Computed values

GaIn2Sc3N6 (P-3m1) by r2SCAN+rVV10 -> computed electronic band gap 2.16 eV
ordered In0.75Al0.25Sb0.5As0.5 (R3m), (0001)-plane biaxial strain: -1.2% by r2SCAN -> cell parameter a 4.348 Å, c lattice constant 43.59 Å, density ρ 5.338 g/cm3, ⟨dNN⟩ 2.633 Å, minimum distance from Sb to its nearest neighbors 2.750 Å, maximum distance from Sb to its first-shell neighbors 2.821 Å
NaGaGeO4 (I-4) by MS0 -> hole effective mass (harmonic mean over directions) 2.701 m_0
Al2GaLu2N5 (I-4m2) by HISS -> computed Eg^dir 3.658 eV
L21 Ru2MnSb by LDA (VWN) -> net spin moment 1.00 μB per atom
SnGeSi6 (Cm) by LDA -> ΔEf 0.06 eV atom⁻¹
ordered BaScAgSe0.5S2.5 (Cm) by TM -> electron effective mass 0.53 m_0
ordered Mg0.5Cd0.5S0.25Te0.75 (Cm), (001)-plane biaxial strain: -3.6% by PET-MAD-S 1.6 (machine-learned potential) -> strain-induced change in total energy 13.84 meV atom⁻¹, average of the two in-plane principal stresses (tension taken as positive) -1.987 GPa
SnMnRb2S4 (I-42m) by LDA -> maximum site-projected spin moment 4.354 μ_B
Ti2Ba3O7 (Fmm2) by r2SCAN -> cell volume per atom 14.4 Å³/atom
InCsBr2 (C2/c) by r2SCAN -> cell volume per atom 42.3 Å³/atom
GaYCO (R-3m), uniaxially strained by -1.5% along [1-100] by DD-r2SCANH -> computed Eg^dir 2.738 eV
Pb5Sn3Se8 (R-3m) by r2SCAN+rVV10 (remark: doubtful: the gap is so narrow that the bands may be crossed or inverted) -> computed Eg^dir 0.073 eV
MgHg2Zn5S8 (P3m1) by PBEsol -> electron effective mass 0.14 m_0
Hf3S3Se2Te (P3m1) by rVV10 -> cell parameter a 3.760 Å, c lattice constant 18.44 Å, density ρ 6.747 g/cm3, ⟨dNN⟩ 2.653 Å
Ni2HfB2 (Fmmm) by PBEsol -> cell volume per atom 10.0 Å³/atom
Cu2GeS2Te (Imm2), at 12 GPa by r2SCANh -> computed electronic band gap 1.07 eV
PbIn2GeTe2 (Cm) by rVV10 -> cell parameter a 7.792 Å, b-axis length 4.498 Å, c lattice constant 12.69 Å, density ρ 5.830 g/cm3, ⟨dNN⟩ 2.815 Å, β (conventional cell) 101.7 °
MgP2O6 (P-31m) by PBEsol -> elastic-constant Debye temperature TD 869.1 K
ZnAgGaPt (P4mm) by vdW-DF3-opt2 -> N(E) within ~0.2 eV of EF 0.330 states/eV per atom
Al4FeMn3 (P4/mmm), (110)-plane biaxial strain: +1.5% by HSE03 (remark: doubtful: it relaxed to a cell whose proportions differ from the given one's by over 8%) -> net spin moment 1.67 μB per atom
AlBeSiP3 (Cc) by DD-r2SCANH -> computed electronic band gap 2.36 eV
K4Ca2Cd2Bi3Sb (Fmm2) by LDA -> alloy formation enthalpy from the P-4m2 parent compounds K2CaCdSb2 and K2CaCdBi2 0.640 meV atom⁻¹
WSi2C3 (P63mc) by MS-PBEl -> cell volume per atom 11.3 Å³/atom
Cu2Ca2NAs (P-6m2) by r2SCAN (remark: without LO-TO splitting) -> maximum zone-center phonon frequency (no LO-TO splitting) 304 1/cm
SnCaO2S (P4mm) by r2SCAN -> ΔEf -2.11 eV atom⁻¹
La3MgO (Pm-3m) by WC -> lowest ω_opt(Γ) (< 0 if imaginary) 78.57 1/cm
Cu2CoSrO4 (P4/mmm) by optB88-vdW+U -> N(E) within ~0.4 eV of EF 0.246 states/eV per atom, spin polarisation of the electronic states near the Fermi level 43.68 %, maximum site-projected spin moment 2.378 μ_B
Mg4TaO5 (I4/m) by PET-OMat-S (machine-learned potential) (remark: without LO-TO splitting) -> maximum zone-center phonon frequency (no LO-TO splitting) 505 1/cm
La2O3 (R-3) by r2SCAN+rVV10 -> ΔEf -3.62 eV atom⁻¹ [experiment: La2O3 (A-type, P-3m1): formation enthalpy -1793.7 kJ/mol (298 K)]
Ni2Ge (P63/mmc), (0001)-plane biaxial strain: -1% by r2SCAN -> N(E) within ~0.2 eV of EF 0.579 states/eV per atom, strain-induced change in total energy 3.397 meV atom⁻¹, average of the two in-plane principal stresses (tension taken as positive) -4.623 GPa
Sr2CAs2BrI (Cm) by LDA -> electron effective mass 1.93 m_0